formula & space group & case & functional & calculated smallest direct gap [eV] & experiment \\
\hline
PtSe2 & - & ultrathin sheet, uniaxial strain ε_yy = +1%, y in-plane and ⊥ shortest lattice vector & LDA (VWN) & 1.488 & - \\
F5LiNa4 & I4/mmm, #139 & - & DFT (PBE) & 6.116 & - \\
anatase O2Ti & I4_1/amd, #141 & [100]–[001] shear strain: +4.5% & GW (G₀W₀@PBE) & 3.945 & unstrained O2Ti (anatase, I41/amd): smallest direct gap = 3.5 eV \\
cubic In2O3 & - & - & HSE06@PBE & 2.505 & optical gap = 3.75 eV (cubic bixbyite) \\